The point defect Li_{Al} in sapphire (Al2O3) (energetically preferred configuration in each charge state) was studied in HSE (remark: not checked against measurements), where its charge-state transition level (−/2−) referenced to the VBM equals 1.47 eV, its pressure coefficient of ε(-1/-2) − EV equals 2 meV/GPa and its linear pressure coefficient of E_CBM − ε(-1/-2) equals 49 meV/GPa.
Within optB88-vdW//rev-vdW-DF2, the elementary step RuHF4* + * → RuF4* + H* on RuAl(100) with Al termination (remark: the same calculation in rev-vdW-DF2 missed its lab check) is found to have a barrier height from the adsorbed reactant to the transition state of 0.60 eV.
Within r²SCAN, interstitial N at the coincidence interface of B20 CoSi(001) with N-terminated TiN(111) (lowest-energy interstitial site, 1 solute per 1.15 nm², 6:15 surface-cell coincidence, twist 0°, TiN strain 1.5% and -2.4%) (remark: not checked against measurements; an idealized interface, with no sites tried inside the TiN; may not be fully relaxed; the host has moments that may be an artifact; the interface was relaxed in a higher electronic state) is found to have a ΔE for moving the solute from an interstitial site in bulk CoSi to the segregation site (negative = downhill) of -3.18 eV.
the gas-phase reaction Al(N(CH3)2)2(hfac) → Al(CH3NCH2)(hfac) + HN(CH3)2 (hfac: hexafluoroacetylacetonate) was studied in CCSD(T)//PBE0-D3(BJ) (remark: the same calculation in ωB97M-V missed its lab check on main-group barriers; the saddle lies below the separated products), where its ΔH‡(298 K), single step equals 234.4 kJ/mol.
A surface Ni atom (bonded to 4 Si, and to Al of the adsorbate; 0.1 Å below the adsorbate-free surface's top heavy atom) beside reacted AlMe2(OiPr) (split into C4H10AlO (on Ni and Si) and CH3 (on Si)) on bare, unpassivated NiSi(010) (space group No. 62, Pnma setting, b shortest) (adsorption density 0.44 nm⁻²) was studied in RPBE ΔSCF on r2SCAN+rVV10 geometries (remark: its lab check passed, but had no case like this; the thin slab distorts; the surface is metastable, as it has a lower form; other products may be lower), where its Ni 2p3/2 core-level shift with respect to the substrate line equals -0.45 eV.
The point defect Pt_{i} in c-Si (at the global minimum of its migration energy profile) was studied in r²SCAN (remark: this method missed its lab check), where its lowest eigenvalue of the elastic dipole tensor in charge state 0 (positive for lattice expansion) equals 7.9 eV, its intermediate eigenvalue of the elastic dipole tensor in charge state 0 (positive for lattice expansion) equals 8.8 eV and its elastic dipole tensor, max. principal value (q = 0, > 0 for expansion) equals 8.8 eV.
An O atom (bonded to 2 Si at 1.71 to 1.77 Å and 1 Hf at 2.13 Å; 1.5 Å from the defect's centre; 0.7 Å into the amorphous SiO2 from the interface) at an O vacancy (charge +2; 0.3 Å into the amorphous HfO2 from the interface) in a stack of HfO2 on SiO2 (both amorphous) was studied in r2SCAN ΔSCF on HSE06 geometries (remark: atoms' shifts narrowly missed their lab check; one small model of the interface; includes a wider rearrangement of the stack; atoms move off their sites; includes this model's interface dipole), where its O 1s CLS vs. mean BE inside defect-free a-HfO2 equals 3.71 eV.
Within PBEsol ΔSCF on r2SCAN+rVV10 geometries, a surface Ti atom (bonded to 7 Si, and to F and N of the adsorbate; 0.1 Å above the adsorbate-free surface's top heavy atom) beside reacted NF3 (split into N (on Si and Ti), F (on Si) and 2 × F (on Ti)) on bare C54-TiSi2(001) (coverage 0.64 per nm²) (remark: its lab check passed, but had no case like this; the thin slab distorts; the surface is metastable, as it has a lower form; its calibration, in a metal, may not carry over; other products may be lower) is found to have a Ti 2p3/2 core-level binding energy (CLBE, Fermi-level reference, aligned to one measured peak) of 454.51 eV.
Within scalar-relativistic r2SCAN, a free pair of neutral beryllium and mercury atoms (stationary Hg atom bombarded by Be at the stated lab energy, classical treatment, repulsive wall only, lowest state found) (remark: not checked against measurements) is found to have a nuclear stopping cross section at 104 eV of 22.6 eV Å², a nuclear stopping cross section at 313 eV of 37.9 eV Å², a nuclear stopping cross section at 1045 eV of 57.7 eV Å² and a nuclear stopping cross section at 3135 eV of 76.0 eV Å².
The initial uptake of bis(ethylcyclopentadienyl)ruthenium after the inhibitor (dimethylamino)trimethylsilane (100 Pa; a layer with a one-molecule gap in each cell wherever it stays, which leaves SiOCH with none) on Cu2O(100) with 5.6 bridging OH per nm² (a model of copper's native oxide) versus methylated amorphous SiO2 (a model of SiOCH), with 2.8 Si-CH3 and 1.4 OH per nm² (precursor at 10 Pa) was studied in transition-state theory on rev-vdW-DF2//r2SCAN+rVV10 (no better than guessing on published processes) (remark: this method missed its lab check on sticking probabilities; first steps on ideal surfaces, not a film's selectivity; one patch of a glass that a learned potential made; the slab may have a lower form; this approach missed its lab check on selectivity; uptake on SiOCH may be too high; uptake on oxidised Cu is rough), where its log₁₀ of the uptake-rate ratio of oxidized Cu to SiOCH at 250 °C equals 2.4 and its log₁₀ of the uptake-rate ratio of oxidized Cu to SiOCH at 350 °C equals 1.3.
Within r2SCAN+rVV10, the reaction H2 → H* + H* on amorphous RuO2 film on Ru(0001) bearing 3.8 OH/nm² (model of the native oxide on Ru) (surface cell area 1.57 nm²) (remark: one patch of a glass that a learned potential made) is found to have a Bader atomic charge of the Ru atom taking part in the reaction, at the transition state of 1.20 e and a Bader atomic charge of the O atom taking part in the reaction, at the transition state of -0.94 e.
A Zn atom (bonded to 4 O; 4.00 Å from the defect) at an O vacancy holding one H (charge -1; as H on metal; the missing O was bonded to 2 In and 1 Ga; nearest metals Ga at 1.9 Å, In at 2.0 Å, In at 3.1 Å, Zn at 3.1 Å and In at 3.8 Å) in InGaZnO4 (amorphous, low density, 4.75 g/cm³) was studied in LAK on r2SCAN geometries (remark: such values missed their lab check; a learned potential made the glass; it may ionize in a larger cell; metals trap two of the electrons, and in HSE06 such forms are almost never as stable as charge +1), where its ⁶⁷Zn NMR quadrupolar coupling parameter C_Q equals -15.1 MHz.
Within transition-state theory on r2SCAN+rVV10, the reaction RuO4 → RuO3* + O* at a full inhibitor layer of diethyl sulfide (bound by Et2S → C4H9S* + ½ H2; 2.7 per nm²), less one molecule per cell, on pristine Cu(111) (supercell area 1.48 nm², p_gas = 10 Pa) (remark: not checked against measurements; the product can fall back, so it assumes a further step that takes 1 s; with estimated vibrations) is found to have a log10 of the site-normalized net reaction rate in s⁻¹ at 150 °C, with competing channels neglected of -6.5, a log10 of the site-normalized net reaction rate in s⁻¹ at 250 °C, with competing channels neglected of -5.1 and a log10 of the site-normalized net reaction rate in s⁻¹ at 350 °C, with competing channels neglected of -4.2.
Within PBEsol on HSE06 geometries, interstitial O in monoclinic ZrO2 [P21/c] (charge -1, spin 1/2, about C1 symmetry, nucleus: Zr with 8 O at 2.06 to 2.37 Å, 2.36 Å from the atom with the most spin) (remark: this charge is never the stable one) is found to have a ⁹¹Zr nuclear quadrupole coupling constant (NQCC) of -32.0 MHz and a net spin within the atom's Voronoi cell of -0.003 electrons.
Within r²SCAN, O on N's site next to S on N's site in wurtzite AlN [P63mc] (charge 0) (remark: such values missed their lab check, which had only other elements) is found to have an Al 2p EB(defective) − EB(pristine) in the initial-state picture for an atom 1.7 Å from the defect centre of -0.30 eV, an Al 2p XPS BE shift vs. pristine bulk in the initial-state approximation (single atom 2.5 Å from the defect centre, 4th highest in value of 4 environments at this distance) of 0.04 eV, an initial-state Al 2p core-level shift (CLS, binding-energy scale) from the perfect lattice for one atom in the shell 2.5 Å from the defect center, ranked 3rd of the shell's 4 site classes by decreasing value of 0.20 eV, an aluminum 2p initial-state chemical shift in binding energy, referenced to the perfect lattice, for the atom with the 2nd highest value among 4 distinct kinds lying 2.5 Å from the centre of the defect of 0.29 eV, an Al 2p binding energy shift from the defect-free crystal in the initial-state approximation, for one atom 2.5 Å from the defect centre (highest value of 4 site types at this distance) of 0.35 eV and an Al 2p EB(defective) − EB(pristine) in the initial-state picture for an atom 3.1 Å from the defect centre of 0.14 eV.
Within RPBE//rev-vdW-DF2, the surface reaction CHCHCHCHC* → CHCCHCHC* + H* on the Al-terminated γ-TiAl(110) surface (remark: not checked against measurements) is found to have a reaction energy relative to isolated adsorbed species, without coadsorbate interactions of 0.02 eV.
An As atom (bonded to 3 H, and to Ru of the surface) of intact adsorbed AsH3 on bare Ru(0001) surface (adsorption density 0.99 nm⁻²) was studied in r2SCAN+rVV10 (remark: at best metastable, as a reacted form is lower), where its As-H bond distance equals 1.51 Å, its As–Ru bond length to the surface equals 2.42 Å and its height along the surface normal, measured from the adsorbate-free slab's topmost heavy atom equals 2.5 Å.
Within r2SCAN+rVV10, polar o-Hf0.5Zr0.5O2 co-doped on the cation sublattice with In (12.5%) and Ta (12.5%) (zero pressure, single Hf12Zr12In4Ta4O64 SQS realization, uniform (no nucleation or domain walls) switching through the tetragonal phase) (remark: this method missed its lab check; real films switch at far lower fields) is found to have a forward-switching intrinsic Ec, from the steepest gradient of the energy–polarization path of 13.1 MV/cm and a backward intrinsic coercive field (maximum-slope estimate from the switching path) of 12.5 MV/cm.
Within r2SCAN+rVV10//rev-vdW-DF2, the reaction SiCl2F2* → SiClF2* + Cl* on Si-terminated TaSi2(10-12) (remark: not checked against measurements) is found to have a reaction energy relative to isolated adsorbed species, without coadsorbate interactions of -0.95 eV.
aniline adsorbed on W(110), with half a layer of O in threefold hollows (2×1) (non-dissociative adsorption, θ = 0.88 nm⁻²) was studied in r2SCAN+rVV10, where its net Bader charge of the adsorbate equals 0.14 e and its ΔΦ equals -0.87 eV.
Within ωB97M-V/SMD//B3LYP-D4, the aqueous cleavage of the Si-Si bond of SiF-Si under the dimer of a nine-atom cage cut from Si(100) and capped with H (a cluster model of silicon) by F⁻ (3 further explicit waters, etchant at 1 mol/L, associative path) (remark: this method missed its lab check; no saddle was found, so a constrained structure stands in for it) is found to have a ΔG‡ of TS2 (Si–Si scission, 25 °C) measured from the separated reactants of 51.2 kJ/mol and a relative Gibbs energy of the third transition state (Si-O bond formation, 25 °C, separated reactants = 0) of 62.6 kJ/mol.
a free pair of neutral vanadium and rubidium atoms (pair energy minus the sum of the isolated-atom energies, lowest state found) was studied in scalar-relativistic r2SCAN (remark: not checked against measurements; r2SCAN's free V atom has a configuration that isn't the lowest in CCSD(T)), where its two-body interaction energy at 2.6 Å separation equals -0.075 eV and its two-body interaction energy at 2.8 Å separation equals -0.350 eV.
Within HSE06 on r2SCAN+rVV10 geometries, Ca-substituted polar orthorhombic Hf0.5Zr0.5O2 with Ca on 3.12% of cation sites and 1.56% of the O sites vacant to compensate it (epitaxially strained to the (001) plane of the polar phase at -3% biaxial strain, in its own lowest-energy orientation, single Zr16Hf15CaO63 SQS) (remark: not checked against measurements) is found to have a highest occupied level relative to that of the polar Pca2_1 film, aligned at the anions of -0.12 eV and an E_CBM − E_CBM(polar Pca21 film), aligned at the anions of -0.12 eV.
Within BEEF-vdW on rev-vdW-DF2 geometries, an ordered monolayer of the phosphonic acid C8H19O3P (R-PO(OH)2 → RPO3H* + ½ H2, R = octyl) on bare Au(111) (3.92 molecules per nm², 2 per cell) (remark: not checked against measurements; without the herringbone reconstruction) is found to have a monolayer formation energy per molecule from the uncoated substrate and the vapor (negative values favorable) of -0.46 eV and a bare-substrate work function of 5.39 eV.